α-cristobalite SiO₂(101) slab with single (Q3) silanols at a coverage of 4.9 nm⁻², O atom (in C7H12NOZr; bonded to H and Zr; accepting an H bond from O, donating an H bond to O) of the adsorbed product of the step O-Zr(C5H5)(NMe2)2* + H2O → O-Zr(C5H5)(NMe2)(OH)* + HNMe2 (earlier: ZrCp(NMe2)3 binds at O-H and loses NMe2 as HNMe2), areal coverage of 0.61 per square nanometer; HSE06 ΔSCF on r²SCAN+rVV10 geometries (remark: not checked against measurements; the product may have lower forms); O 1s binding energy shift relative to O bonded to 2 H in gas-phase H₂O: -2.82 eV
amorphous indium gallium zinc oxide with an atomic ratio of In:Ga:Zn = 10:1:1, O atom (neighbours In at 2.05 Å (which has 5 O), In at 2.17 Å (5 O), In at 2.18 Å (6 O), In at 2.26 Å (6 O); 3.9 Å from the defect) at interstitial H (charge -1; as H on metal; nearest metals In at 1.8 Å, In at 1.9 Å, Ga at 3.1 Å, Ga at 3.3 Å and In at 3.3 Å); HSE06 ΔSCF on r²SCAN geometries (remark: not checked against measurements; a learned potential made the glass; usually not the lowest form at this charge; includes a lasting rearrangement of the glass; without the cell's charged background, about 0.2 eV higher per unit of positive charge); core-electron binding energy shift ΔCEBE of O 1s from the O mean in the defect-free film: 0.18 eV